Simulation summary

ordered Cd0.5Zn0.5S0.5Se0.5 (#8) | DFT-PBEsol | cell volume per atom: 23.6 Å³/atom
ErNi2Si2 (#139), -1.5% biaxial strain in the (100) plane | DFT-PBEsol | net magnetization: 0.52 μ_B/atom
WMoSe4, sheet | rev-vdW-DF2 (remark: without LO-TO splitting) | highest-frequency Γ mode without LO–TO splitting: 333 1/cm
lutetium niobate (LuNbO4) (#115), on the lattice of ScNbO4 | GW (G0W0@PBE) (remark: doubtful: the step to a band edge, which was taken from another method's bands, may not hold here) | computed band gap: 0.97 eV
Hf2ZrBC2 (#156) | PET-OMAD-S (machine-learned potential) | cell volume per atom: 12.9 Å³/atom
Tl2SnCl6 (Fm-3m), -3.6% biaxial strain in the (001) plane | DFT-r2SCAN | E_strained − E_unstrained: 7.386 meV/atom | ⟨σ_∥⟩ (tension positive): -1.318 GPa
cadmium tin nitride (CdSnN2) (#156), at 3 GPa | DFT-PBEsol | cell volume per atom: 15.8 Å³/atom
strontium peroxide (SrO2) (#139) | MACE-MPA-0 (machine-learned potential) | lowest zone-center optical phonon frequency (negative if imaginary): 98.51 1/cm
GeSiCSn (R3m) | rVV10 | cell volume per atom: 18.4 Å³/atom
SnSi5Ge6 (#5), +1% biaxial strain in the (010) plane | PET-MAD-S 1.6 (machine-learned potential) | cell volume per atom: 22.7 Å³/atom
AlB3N4 (P-6m2), at 6 GPa | rev-vdW-DF2 | average electron effective mass: 0.46 m_0
W2TeO9 (#123), -1% biaxial strain in the (001) plane | DFT-PBEsol | cell volume per atom: 13.4 Å³/atom
ordered Ga0.5Al0.5N (#10) | DFT-PBEsol | a-axis length: 5.069 Å | b: 2.925 Å | unit-cell parameter c: 7.167 Å | crystal density: 5.846 g/cm^3 | mean NN distance: 2.054 Å | interaxial angle β in the conventional cell: 90.01 degrees
KTiSSe (#25) | DFT-PBE | near-Fermi-level density of states (DOS, window half-width ≈ 0.2 eV): 0.611 states/eV per atom | average v_F: 1.105 10⁵ m/s | electron spin polarization in an energy window around E_F: 99.61 % | highest spin moment of any atom: 0.990 μ_B
Hg2Mg2S3Se (P3m1) | DFT-r2SCAN (remark: doubtful: it includes the strain energy of another functional's geometry) | E_form: -0.90 eV per atom
cotunnite-type calcium hydride (#62) | HSE06@PBE | computed band gap: 4.16 eV
ordered In0.5AlGa0.5O3 (#146) | DFT (LDA) | computed minimum direct band gap: 3.300 eV
SnSe2O6 (Pa-3) | DFT-r2SCAN | cell volume per atom: 15.5 Å³/atom
Ba3Sn2 (P43212), -1% uniaxial strain along [001] | DFT (LDA) (remark: doubtful: the k-points may have missed a band edge, or a crossing of bands) | computed band gap: 0.44 eV
bismuth tantalate (BiTaO4) (#65) | DFT-r2SCAN | average electron effective mass: 0.67 m_0
Pb2TiMnO6 (#123), +1% biaxial strain in the (001) plane | DFT-PBE | strain perpendicular to the (001) plane: -0.814 %
PbHfN2 (#129) | DFT (LDA) | computed minimum direct band gap: 0.658 eV
NbSe2F (#123) | SevenNet-l3i5 (machine-learned potential) (remark: without LO-TO splitting) | highest-frequency Γ mode without LO–TO splitting: 486 1/cm
TiMo2Ni9 (R3m), +1% uniaxial strain along [0001] | EAM (force field) | E_strained − E_unstrained: 0.904 meV/atom | applied uniaxial stress (σ > 0 for tension): 2.377 GPa
lead(II) oxide (PbO), two-dimensional crystal, on the lattice of SnO | DFT-PBE | electron affinity χ: 1.27 eV
ordered Sc0.5Al0.5N (#12), -1% uniaxial strain along [001] | DFT-PBEsol | cell volume per atom: 9.8 Å³/atom
LuBa2Cu3O6 (#123), -2.4% biaxial strain in the (001) plane | DFT-r2SCAN (remark: doubtful) | E_strained − E_unstrained: 16.98 meV/atom
SiO2 (Cmce), +0.5% uniaxial strain along [010] | DFT-PBEsol | computed band gap: 5.48 eV; vs measured: unstrained SiO2 (amorphous, fused silica): band gap = 9.0 eV (298 K)
ordered In1.5Al0.5O3 (#146) | MACE-MPA-0 (machine-learned potential) | cell volume per atom: 11.9 Å³/atom
NbW2MoC4 (#35) | MACE-MPA-0 (machine-learned potential) | G_VRH: 171.8 GPa | Young's modulus (Voigt–Reuss–Hill average): 451.4 GPa
CsGeFI2 (#123) | rev-vdW-DF2 | harmonic mean of the directional hole effective masses: 0.093 m_0
Y2PdInSn4 (#123) | PET-OMat-S (machine-learned potential) (remark: without LO-TO splitting) | highest-frequency Γ mode without LO–TO splitting: 185 1/cm